First-principles data

formula  space group  functional  lightness in the CIE L*a*b* color space  CIE a*  b*  CIELAB chroma C*
Zr2RhPt5  Pbam  r2SCAN  79  0.00  -4  4
V5MnRu2  I4/mmm  r2SCAN  83  0.00  2  2